Simulation summary

With r2SCAN+rVV10, averaged at 300 K, we obtain for magnesium orthotellurate (#148) an avg. mh* of 6.41 m_0.

Calculations on Ba3SrMg2Si4O14 (Cm) with r2SCAN+rVV10, without spin-orbit coupling, averaged at 300 K, over all directions yield an avg. mh* of 7.78 m_0.